Formula	Space group	Method	Calculated band gap [eV]
potassium magnesium phosphide KMg4P3	R-3m, rhombohedral	HSEsol	1.84
manganese chromate (MnCrO4)	P2/c, monoclinic	r2SCANh	1.39